Simulation summary

Zr2TiIr2In3 (Amm2)
functional: r2SCAN meta-GGA
lattice parameter along the a axis: 3.200 Å
b-axis length: 12.97 Å
c: 7.456 Å

SrZnF₅ (C2/c), Na(Sr) defect, 1 in 4
functional: r2SCAN meta-GGA
lattice parameter along the a axis: 9.213 Å
b-axis length: 6.443 Å
c: 7.989 Å
average nearest-neighbor distance at the 7-coordinate dopant site: 2.377 Å
ΔV/V (per-atom volumes): -2.946 %

SnGe₅SSe₅ (Pm), P(Se) defect (site 5 of 5), 1 in 10
functional: r2SCAN meta-GGA
lattice parameter along the a axis: 6.761 Å
b-axis length: 3.890 Å
c: 10.58 Å
average nearest-neighbor distance at the 3-coordinate dopant site: 2.466 Å
ΔV/V (per-atom volumes): -3.406 %

TaMnGe (P-62m), Nb substituting for Ta, 1 in 9
functional: DFT (PBEsol)
remark: doubtful
lattice parameter along the a axis: 6.435 Å
c: 3.544 Å
average nearest-neighbor distance at the 11-coordinate dopant site: 2.774 Å
ΔV/V (per-atom volumes): 0.952 %

Ge5Si2C (Cmm2), B substituting for C, 1 in 4
functional: r2SCAN meta-GGA
lattice parameter along the a axis: 7.514 Å
b-axis length: 7.574 Å
c: 5.342 Å
average nearest-neighbor distance at the 4-coordinate dopant site: 2.134 Å
ΔV/V (per-atom volumes): 0.848 %

SbSeBr (P3m1)
functional: HSE06+D3
lattice parameter along the a axis: 4.016 Å
c: 6.498 Å
mass density: 5.134 g/cc
mean nearest-neighbour (NN) spacing: 2.839 Å
mean separation ⟨d⟩ between selenium and its 3 closest neighbors: 2.765 Å
lab value: SbSeBr (Pnma): density 5.57 g/cm³ (298 K, X-ray)

AgAlGeO4 (I-4), Zn substituting for Al, 1 in 5
functional: r2SCAN meta-GGA
lattice parameter along the a axis: 5.061 Å
c: 7.813 Å
average nearest-neighbor distance at the 4-coordinate dopant site: 1.934 Å
ΔV/V (per-atom volumes): -0.071 %

Sc₆Ge₂PTe₃ (C2/m)
functional: r2SCAN meta-GGA
lattice parameter along the a axis: 6.894 Å
b-axis length: 11.94 Å
c: 7.054 Å
mass density: 5.013 g/cc
mean nearest-neighbour (NN) spacing: 2.764 Å
β (conventional cell): 109.0 °

YSc₄In₂N₇ (C2/m), Cd(Sc) defect (site 2 of 2), 1 in 8
functional: r2SCAN meta-GGA
lattice parameter along the a axis: 10.72 Å
b-axis length: 3.282 Å
c: 9.888 Å
average nearest-neighbor distance at the 6-coordinate dopant site: 2.395 Å
ΔV/V (per-atom volumes): 1.206 %

CuInTe₂ (Pmn2₁)
functional: r2SCAN meta-GGA
lattice parameter along the a axis: 4.426 Å
b-axis length: 8.871 Å
c: 6.208 Å
mass density: 5.907 g/cc
mean nearest-neighbour (NN) spacing: 2.634 Å
shortest interatomic contact: 2.575 Å
lab value: CuInTe2 (I-42d): density 6.02 g/cm³ (298 K)

Ga₃PSb₂ (Pmm2)
functional: r2SCAN meta-GGA
lattice parameter along the a axis: 4.176 Å
b-axis length: 12.54 Å
c: 5.890 Å

CaCu4In8 (C2/m)
functional: r2SCAN meta-GGA
lattice parameter along the a axis: 11.15 Å
b-axis length: 9.576 Å
c: 5.685 Å

Pt5AgSi (P4/mmm), Ga substituting for Si, 1 in 4
functional: r2SCAN meta-GGA
lattice parameter along the a axis: 3.926 Å
c: 7.148 Å
average nearest-neighbor distance at the 8-coordinate dopant site: 2.504 Å
ΔV/V (per-atom volumes): 0.711 %

HfSe₂ (C2/m)
functional: r²SCAN+D3(BJ)
lattice parameter along the a axis: 6.484 Å
b-axis length: 3.745 Å
c: 18.88 Å
mass density: 7.361 g/cc
mean nearest-neighbour (NN) spacing: 2.662 Å
mean separation ⟨d⟩ between selenium and its 3 closest neighbors: 2.662 Å
lab value: HfSe2 (P-3m1): density 7.46 g/cm³

SrMgZn (P4/nmm)
functional: r2SCAN meta-GGA
lattice parameter along the a axis: 4.589 Å
c: 7.999 Å
mass density: 3.496 g/cc
mean nearest-neighbour (NN) spacing: 3.049 Å
shortest interatomic contact: 2.874 Å

SrLaAgSeTe2 (Cmcm)
functional: HSE06 hybrid DFT
lattice parameter along the a axis: 4.496 Å
b-axis length: 14.66 Å
c: 11.23 Å

Sc₃GeN₂ (P6₃/mmc), As(N) defect, 1 in 12
functional: r2SCAN meta-GGA
lattice parameter along the a axis: 3.277 Å
c: 18.75 Å
average nearest-neighbor distance at the 6-coordinate dopant site: 2.507 Å
ΔV/V (per-atom volumes): 3.954 %

Au2Ag3 (C2/m)
functional: r2SCAN meta-GGA
lattice parameter along the a axis: 5.056 Å
b-axis length: 14.50 Å
c: 2.885 Å
mass density: 13.71 g/cc
mean nearest-neighbour (NN) spacing: 2.885 Å
mean separation ⟨d⟩ between gold and its 12 closest neighbors: 2.909 Å

InGa4P4Sb (Cm)
functional: r2SCAN meta-GGA
lattice parameter along the a axis: 13.32 Å
b-axis length: 4.007 Å
c: 9.839 Å
mass density: 4.650 g/cc
mean nearest-neighbour (NN) spacing: 2.401 Å
β (conventional cell): 119.6 °

Ta₄Nb₃ (C2/m)
functional: DFT (PBEsol)
lattice parameter along the a axis: 8.014 Å
b-axis length: 4.634 Å
c: 7.149 Å
mass density: 13.54 g/cc
mean nearest-neighbour (NN) spacing: 2.816 Å
mean separation ⟨d⟩ between niobium and its 8 closest neighbors: 2.831 Å

CsRbCd2Sb2 (P4mm), In substituting for Cd, 1 in 8
functional: r2SCAN meta-GGA
lattice parameter along the a axis: 5.024 Å
c: 8.713 Å
average nearest-neighbor distance at the 4-coordinate dopant site: 2.986 Å
ΔV/V (per-atom volumes): 1.288 %

CsCl-type RhAl, Ru(Al) defect, 3.12% Ru
functional: DFT (PBEsol)
lattice parameter along the a axis: 2.975 Å
average nearest-neighbor distance at the 8-coordinate dopant site: 2.637 Å
ΔV/V (per-atom volumes): 0.315 %

Ca₂SnTe₃ (Immm), Bi(Sn) defect, 20% Bi
functional: DFT (PBEsol)
lattice parameter along the a axis: 4.462 Å
c: 13.40 Å
ΔV/V (per-atom volumes): 0.372 %

romarchite (SnO)
functional: r²SCAN+rVV10
lattice parameter along the a axis: 3.793 Å
c: 4.763 Å
lab value: a = 3.8, c = 4.84 Å (tetragonal)

GeSiCSn (Pmc2₁)
functional: r2SCAN meta-GGA
lattice parameter along the a axis: 3.743 Å
b-axis length: 6.480 Å
c: 5.981 Å

Ca₆Sn₂NF (I4/mmm), Ge(Sn) defect, 1 in 6
functional: r2SCAN meta-GGA
lattice parameter along the a axis: 6.890 Å
c: 9.742 Å
average nearest-neighbor distance at the 12-coordinate dopant site: 3.420 Å
ΔV/V (per-atom volumes): -1.148 %

Hf₂Zr₂S₇Te (Pm), vanadium substitutional on zirconium (next to 4 S and 2 Te), 1 in 4
functional: r²SCAN+D3(BJ)
lattice parameter along the a axis: 6.350 Å
b-axis length: 3.620 Å
c: 12.16 Å
average nearest-neighbor distance at the 6-coordinate dopant site: 2.557 Å
ΔV/V (per-atom volumes): -2.215 %

Fe4Co2PtNi (P4/mmm), Ga substituting for Pt, 1 in 4
functional: DFT (PBEsol)
lattice parameter along the a axis: 5.097 Å
c: 3.507 Å
average nearest-neighbor distance at the 12-coordinate dopant site: 2.528 Å
ΔV/V (per-atom volumes): -1.031 %

SrCaF₂ (R-3m)
functional: r2SCAN meta-GGA
lattice parameter along the a axis: 4.140 Å
c: 18.62 Å

chalcopyrite InGaAs₂
functional: HSE06 hybrid DFT
lattice parameter along the a axis: 5.905 Å
c: 11.73 Å
mass density: 5.432 g/cc
mean nearest-neighbour (NN) spacing: 2.512 Å
shortest interatomic contact: 2.470 Å

Sc₂In₃Ga₃N₈ (Cm)
functional: r2SCAN meta-GGA
lattice parameter along the a axis: 12.33 Å
b-axis length: 3.397 Å
c: 11.84 Å

Sc₂In₃ (P4/m)
functional: r2SCAN meta-GGA
lattice parameter along the a axis: 7.160 Å
c: 4.406 Å